Computed values

formula & space group & functional & single-crystal elastic constant C13 [GPa] & single-crystal elastic constant C33 [GPa] & single-crystal elastic constant C44 [GPa] & ν$_{VRH}$ & polycrystalline longitudinal sound velocity [km/s] & S-wave velocity of the polycrystalline material [km/s] \\
\hline
BiScCl$_{6}$ & R$\bar{3}$, #148 & DFT (r2SCAN) & 18.62 & 48.22 & 23.62 & 0.225 & 3.574 & 2.129 \\